AuSi2N3 (Cmc21); HSE06@PBE; calculated band gap: 2.8 eV